Computed values

Formula & System & Method & Remark & Only stable charge state [e] \\
\hline
InP & silicon–zinc complex (Si$_\text{In}$–Zn$_\text{In}$) & HSE & shallow levels aren't counted & 0 \\